LaLu3N2Se2F2 (space group Cm, monoclinic), +0.5% biaxial strain parallel to (010) | PBEsol (remark: without LO-TO splitting) | highest phonon wavenumber at q = 0 (without LO–TO splitting): 590 cm^-1